double half-Heusler Ti2Ni2InSb (absolute temperature 300 K) was studied in r2SCAN, where its lattice contribution to the thermal conductivity along a within one grain of size 100 nm equals 7.5 W/(m·K), its lattice thermal conductivity κL of an individual 100 nm crystallite along the b axis equals 7.5 W/(m·K) and its phonon thermal conductivity in the c direction inside one 100 nm grain equals 6.7 W/(m·K).

Ag1 F6 Mg1 Ni1 in C2/c, monoclinic (absolute temperature 300 K) was studied in r2SCAN+U, where its lattice contribution to the thermal conductivity along a within one grain of size 100 nm equals 4.1 W/(m·K), its lattice thermal conductivity κL of an individual 100 nm crystallite along the b axis equals 3.2 W/(m·K) and its phonon thermal conductivity in the c direction inside one 100 nm grain equals 2.5 W/(m·K).

Within r2SCAN, S6 Sc1 Y3 in P21/m, monoclinic (absolute temperature 300 K) is found to have a lattice contribution to the thermal conductivity along a within one grain of size 100 nm of 2.0 W/(m·K), a lattice thermal conductivity κL of an individual 100 nm crystallite along the b axis of 3.5 W/(m·K) and a phonon thermal conductivity in the c direction inside one 100 nm grain of 1.9 W/(m·K).

Within r2SCAN+rVV10, Cl3 Zr1 in C2/m, monoclinic (absolute temperature 300 K) is found to have a lattice contribution to the thermal conductivity along a within one grain of size 100 nm of 2.0 W/(m·K), a lattice thermal conductivity κL of an individual 100 nm crystallite along the b axis of 2.4 W/(m·K) and a phonon thermal conductivity in the c direction inside one 100 nm grain of 0.66 W/(m·K).

Ba2 Ge1 O4 in Pnma, orthorhombic (absolute temperature 600 K) was studied in r2SCAN, where its lattice contribution to the thermal conductivity along a within one grain of size 100 nm equals 0.77 W/(m·K), its lattice thermal conductivity κL of an individual 100 nm crystallite along the b axis equals 0.95 W/(m·K) and its phonon thermal conductivity in the c direction inside one 100 nm grain equals 1.1 W/(m·K).

Al1 Se1 in P63/mmc, hexagonal (absolute temperature 300 K) was studied in r2SCAN+rVV10, where its lattice contribution to the thermal conductivity along a within one grain of size 100 nm equals 16 W/(m·K), its lattice thermal conductivity κL of an individual 100 nm crystallite along the b axis equals 16 W/(m·K) and its phonon thermal conductivity in the c direction inside one 100 nm grain equals 0.91 W/(m·K).

Within r2SCAN+U, Ba2 Fe2 O5 in Imma, orthorhombic (absolute temperature 300 K) is found to have a lattice contribution to the thermal conductivity along a within one grain of size 100 nm of 2.4 W/(m·K), a lattice thermal conductivity κL of an individual 100 nm crystallite along the b axis of 1.3 W/(m·K) and a phonon thermal conductivity in the c direction inside one 100 nm grain of 1.5 W/(m·K).

Within r2SCAN, Cr3 Mg2 S8 V1 in R-3m, rhombohedral (absolute temperature 300 K) is found to have a lattice contribution to the thermal conductivity along a within one grain of size 100 nm of 3.8 W/(m·K), a lattice thermal conductivity κL of an individual 100 nm crystallite along the b axis of 3.8 W/(m·K) and a phonon thermal conductivity in the c direction inside one 100 nm grain of 3.1 W/(m·K).